Simulation summary

zinc-blende ZnO, uniaxial strain ε = -1.6% along [110] by LDA → elastic strain energy 1.060 meV/atom, uniaxial stress (tension positive) -1.837 GPa
In2Ga3PAs4 [R3m] by SG4 (remark: doubtful: the gap is so narrow that the bands may be crossed or inverted) → computed lowest direct band-gap energy E$_{dir}$ 0.017 eV
La$_6$Sn$_3$O$_2$ [I4/mmm] by MACE-MPA-0 (machine-learned potential) → formation energy -1.6 eV atom⁻¹
B$_6$Ge [R$\bar{3}$m] by PET-OMat-S (machine-learned potential) → formation energy 0.1 eV atom⁻¹
Y$_5$Co$_4$Cu [P4/mmm] by WC → DOS within ~0.2 eV of E$_F$ 0.658 states/eV per atom, spin polarisation in the vicinity of the Fermi level -3.02 %, maximum local spin moment 0.831 μB
Cu3Sn [P63/mmc], +2.25% shear strain between [1-100] and [11-20] by PET-OMAD-S (machine-learned potential) → softest optical mode frequency at q = 0 (negative if unstable) 90.01 1/cm
FrTl$_2$NbSe$_4$ [I$\bar{4}$2m] by r²SCAN → formation energy -0.9 eV atom⁻¹
TaMo3Au2 [Amm2] by PET-OMAD-S (machine-learned potential) → volume 16 Å^3/atom
Be4SeTe3 [P-4m2], at 4 GPa by HSE06 → computed energy gap 2.5 eV
Sr$_6$CuN [C2/m] by PBEsol → softest optical mode frequency at q = 0 (negative if unstable) 51.37 1/cm
MnNiP$_4$ [P2/m] by HSE06 → DOS within ~0.2 eV of E$_F$ 0.066 states/eV per atom, Hill-averaged shear modulus G$_H$ 147.2 GPa, Hill-averaged Young's modulus 347.5 GPa, Poisson's ratio from the Hill-averaged bulk and shear moduli 0.180, longitudinal sound velocity v$_l$ (polycrystalline) 8.563 km/s, aggregate shear-wave velocity V$_S$ 5.350 km/s
ilmenite CdSnO3 [R-3] by HSE06 → volume 13 Å^3/atom
CaBiPO$_6$ [P312] by MACE-MPA-0 (machine-learned potential) → C$_{44}$ 39.16 GPa, Poisson's ratio from the Hill-averaged bulk and shear moduli 0.293, longitudinal sound velocity v$_l$ (polycrystalline) 5.636 km/s, aggregate shear-wave velocity V$_S$ 3.048 km/s, Debye temperature derived from elastic moduli 433.4 K
Ge$_5$Si$_2$C [P3m1], +1.5% [11$\bar{2}$0] uniaxial strain, lateral dimensions fixed by HISS → computed energy gap 0.0 eV
CaMg2Ag2 [I4/mmm], +1% biaxial strain in the (100) plane by PET-OMat-S (machine-learned potential) (remark: without LO-TO splitting) → highest Γ-point phonon frequency 262 1/cm
Ti4AgSiN2 [P-6m2] by PBEsol (remark: without LO-TO splitting) → highest Γ-point phonon frequency 609 1/cm
Ra$_2$ZnTeO$_6$ [Fm$\bar{3}$m] by HISS → volume 14 Å^3/atom
CaZnIn [C2/m] by r²SCAN → DOS within ~0.2 eV of E$_F$ 0.359 states/eV per atom, Drude ħω_p (rms average over x, y and z) 4.198 eV, orientation-averaged ρλ product 19.91 10⁻¹⁶ Ω m²
Cd$_3$SeTe$_2$ [P6$_3$mc] by PBEsol → volume 32 Å^3/atom
cristobalite-type PNO [I2$_1$2$_1$2$_1$], +1% (010) biaxial strain by PET-MAD-S 1.6 (machine-learned potential) (remark: without LO-TO splitting) → highest Γ-point phonon frequency 1255 1/cm
ZrTa$_2$Ru [P4mm] by HSE06 → C$_{13}$ 142.7 GPa, C$_{33}$ 239.8 GPa, C$_{44}$ 109.1 GPa, Poisson's ratio from the Hill-averaged bulk and shear moduli 0.297, longitudinal sound velocity v$_l$ (polycrystalline) 4.944 km/s, aggregate shear-wave velocity V$_S$ 2.655 km/s
CuAgZnGeS$_4$ [I$\bar{4}$], strained +2.25% in shear between [110] and [001] by HSE06 → computed energy gap 1.6 eV
ordered In$_{0.4}$Ga$_{0.4}$Al$_{0.2}$P [I$\bar{4}$m2] by r²SCAN (remark: without LO-TO splitting) → highest Γ-point phonon frequency 440 1/cm
CrSnO$_4$ [P2$_1$3] by r²SCAN (remark: doubtful) → m$_e$* 6.44 m_0